Q: What does hybrid DFT (HSE06) give for UMo5O16 in P2?
A: The high-frequency dielectric constant is 6.00, the real part of the refractive index is 2.45, the refractive index anisotropy (Δn) is 0.612, the normal-incidence reflectance below the band gap is 0.176 and the electronic contribution to the polarizability is 43.8 Å³ per formula unit.

Task: estimate the r²SCAN and r²SCAN+rVV10 result for BiInSe3 in R3m.
Answer: high-frequency dielectric constant 12.0, ε$_{ionic}$ 26.7, real part of the refractive index 3.47, refractive index anisotropy (Δn) 0.503, normal-incidence reflectance below the band gap 0.305 and electronic contribution to the polarizability 25.5 Å³ per formula unit

Q: What does r²SCAN and HSE06 give for BaRuF6 in R-3m (remark: has imaginary modes)?
A: The high-frequency dielectric constant is 2.57, the real part of the refractive index is 1.60, the refractive index anisotropy (Δn) is 0.048, the normal-incidence reflectance below the band gap is 0.054, the electronic contribution to the polarizability is 9.57 Å³ per formula unit and the largest ω$_{LO}$ among the polar modes is 646 cm^-1.

Task: estimate the DFT (r2SCAN) result for K3Lu(PO4)2 in P21/m.
Answer: high-frequency dielectric constant 2.63, ε$_{ionic}$ 5.41, real part of the refractive index 1.62, refractive index anisotropy (Δn) 0.040, normal-incidence reflectance below the band gap 0.056 and electronic contribution to the polarizability 16.9 Å³ per formula unit

Task: estimate the hybrid DFT (HSE06) result for hexagonal La$_{3}$CdAlS$_{7}$ in P6$_{3}$.
Answer: high-frequency dielectric constant 6.07, real part of the refractive index 2.46, refractive index anisotropy (Δn) 0.005, normal-incidence reflectance below the band gap 0.178 and electronic contribution to the polarizability 42.4 Å³ per formula unit

Task: estimate the r²SCAN+U and HSE06 result for rhombohedral Ni$_{2}$InSbO$_{6}$ in R3.
Answer: high-frequency dielectric constant 4.26, ε$_{ionic}$ 6.14, real part of the refractive index 2.06, refractive index anisotropy (Δn) 0.023, normal-incidence reflectance below the band gap 0.121 and electronic contribution to the polarizability 13.8 Å³ per formula unit

Q: What does hybrid DFT (HSE06) give for triclinic SrZnNi(PO$_{4}$)$_{2}$ in P-1?
A: The high-frequency dielectric constant is 2.91, the real part of the refractive index is 1.71, the refractive index anisotropy (Δn) is 0.049, the normal-incidence reflectance below the band gap is 0.068 and the electronic contribution to the polarizability is 14.2 Å³ per formula unit.

Q: What does hybrid DFT (HSE06) give for monoclinic Ta$_{2}$O$_{5}$ in Cm?
A: The high-frequency dielectric constant is 4.48, the real part of the refractive index is 2.12, the refractive index anisotropy (Δn) is 0.177, the normal-incidence reflectance below the band gap is 0.128 and the electronic contribution to the polarizability is 11.5 Å³ per formula unit.
Measurements on Ta2O5 (phase not stated) find an electronic permittivity of 4.8 and a refractive index of 2.28 (at 400 nm).

Task: estimate the r²SCAN+U and HSE06 result for triclinic LaMnGeO$_{5}$ in P-1.
Answer: high-frequency dielectric constant 4.10, ε$_{ionic}$ 9.71, real part of the refractive index 2.02, refractive index anisotropy (Δn) 0.184, normal-incidence reflectance below the band gap 0.115 and electronic contribution to the polarizability 12.4 Å³ per formula unit

Task: estimate the hybrid DFT (HSE06) result for hexagonal Ba$_{3}$SbBO$_{3}$ in P6$_{3}$/mmc.
Answer: high-frequency dielectric constant 4.85, real part of the refractive index 2.20, refractive index anisotropy (Δn) 0.007, normal-incidence reflectance below the band gap 0.141 and electronic contribution to the polarizability 26.2 Å³ per formula unit

Task: estimate the DFT (r2SCAN) result for orthorhombic Cs$_{2}$ZrO$_{3}$ in Cmcm.
Answer: high-frequency dielectric constant 3.33, ε$_{ionic}$ 10.3, real part of the refractive index 1.83, refractive index anisotropy (Δn) 0.065, normal-incidence reflectance below the band gap 0.085 and electronic contribution to the polarizability 13.6 Å³ per formula unit

Task: estimate the DFT (r2SCAN) result for InGe2NbO8 in I-4m2.
Answer: high-frequency dielectric constant 4.55, ε$_{ionic}$ 12.0, real part of the refractive index 2.13, refractive index anisotropy (Δn) 0.120, normal-incidence reflectance below the band gap 0.131 and electronic contribution to the polarizability 17.7 Å³ per formula unit

Q: What does hybrid DFT (HSE06) give for monoclinic CoMn$_{2}$SiO$_{4}$ in Cm?
A: The high-frequency dielectric constant is 5.01, the real part of the refractive index is 2.24, the refractive index anisotropy (Δn) is 0.170, the normal-incidence reflectance below the band gap is 0.146 and the electronic contribution to the polarizability is 13.3 Å³ per formula unit.

Task: estimate the hybrid DFT (HSE06) result for tetragonal Ba$_{2}$NiF$_{6}$ in I4/mmm.
Answer: high-frequency dielectric constant 2.48, real part of the refractive index 1.58, refractive index anisotropy (Δn) 0.013, normal-incidence reflectance below the band gap 0.050 and electronic contribution to the polarizability 10.6 Å³ per formula unit

Q: What does hybrid DFT (HSE06) give for RbCd(NO2)3 in R3?
A: The high-frequency dielectric constant is 2.61, the real part of the refractive index is 1.62, the refractive index anisotropy (Δn) is 0.006, the normal-incidence reflectance below the band gap is 0.055 and the electronic contribution to the polarizability is 12.9 Å³ per formula unit.

Task: estimate the r²SCAN and HSE06 result for monoclinic Na$_{2}$Mn$_{2}$Se$_{3}$ in C2/c.
Answer: high-frequency dielectric constant 4.62, ε$_{ionic}$ 3.89, real part of the refractive index 2.15, refractive index anisotropy (Δn) 0.088, normal-incidence reflectance below the band gap 0.133 and electronic contribution to the polarizability 22.1 Å³ per formula unit